bismuth orthosilicate (100) (I-43d) on 4H silicon carbide (11-20) was studied in r²SCAN+rVV10, where its work of separation equals 1.40 J/m², its shortest distance across equals 1.65 Å and its interface dipole equals -0.939 eV.
P63mc CdS(0001)A on R-3c Ga2O3(0001) was studied in r²SCAN+rVV10, where its work of separation equals 1.09 J/m², its shortest distance across equals 2.32 Å and its interface dipole equals -0.202 eV.
Within r²SCAN+rVV10, palladium monotelluride (10-10) (P6_3/mmc) on lanthanum oxyorthosilicate (010) (P2_1/c) (remark: this method failed a lab check: work of separation) is found to have a work of separation of 0.399 J/m².
Within r²SCAN+rVV10, silica(10-10) (P3_221) on CuBS2(101) (I-42d) is found to have a work of separation of 1.78 J/m², a shortest distance across of 1.41 Å and an interface dipole of 2.46 eV.
Fm-3m MgO(100) on P4/nmm NaMgAs(001), fit 2 was studied in r²SCAN+rVV10, where its work of separation equals 0.449 J/m², its shortest distance across equals 2.40 Å and its interface dipole equals -0.0830 eV.
tungsten(110) (Im-3m) on barium zirconate (100) (Pm-3m), fit 2 was studied in r²SCAN+rVV10 (remark: this method failed a lab check: work of separation), where its work of separation equals 1.65 J/m².
Within r²SCAN+rVV10, I41/a CaWO4(101) on P63mc ZnO(10-10) is found to have a work of separation of 0.954 J/m², a shortest distance across of 2.00 Å and an interface dipole of -1.18 eV.
P63/mmc Mg(0001) on Pm-3m SrHg(110), fit 4 was studied in r²SCAN+rVV10, where its work of separation equals 1.16 J/m², its shortest distance across equals 2.82 Å and its contact potential equals 0.919 eV.
niobium nitride (10-10) (P-6m2) on zinc telluride (110) (F-43m) was studied in r²SCAN+rVV10 (remark: this method failed a lab check: work of separation), where its work of separation equals 0.470 J/m².
Within r²SCAN+rVV10, potassium fluoride (100) (Fm-3m) on RbYS2(11-20) (R-3m), fit 2 is found to have a work of separation of 0.483 J/m², a shortest distance across of 2.19 Å and an interface dipole of -1.97 eV.
R-3m NaInSe2(11-20) on R-3m RbErS2(10-14), fit 3 was studied in r²SCAN+rVV10, where its work of separation equals 0.495 J/m², its shortest distance across equals 2.66 Å and its interface dipole equals 0.555 eV.
strontium titanate (100) (Pm-3m) on rubidium azide (001) (I4/mcm) was studied in r²SCAN+rVV10, where its work of separation equals 0.688 J/m², its shortest distance across equals 2.20 Å and its interface dipole equals 3.30 eV.
Fm-3m ScS(100) on P63/mmc Ti2AlN(0001), fit 2 was studied in r²SCAN+rVV10, where its work of separation equals 2.60 J/m², its shortest distance across equals 2.50 Å and its contact potential equals -2.14 eV.
lanthanum oxyorthosilicate (100) (P2_1/c) on tantalum pentoxide (110) (C2/c) was studied in r²SCAN+rVV10, where its work of separation equals 1.56 J/m², its shortest distance across equals 2.04 Å and its interface dipole equals -1.76 eV.
lithium chloride (100) (Fm-3m) on AgScSe2(10-14) (P-3m1) was studied in r²SCAN+rVV10, where its work of separation equals 0.328 J/m², its shortest distance across equals 2.53 Å and its interface dipole equals -0.944 eV.
Within r²SCAN+rVV10, Ti-ended Ti2SC(0001) with a ruthenium(0001) overlayer is found to have a work of separation of 5.29 J/m², a work of adhesion (at most twice the metal's surface energy) of 5.29 J/m², a contact angle of 50.8 degrees and a spacing of 2.28 Å.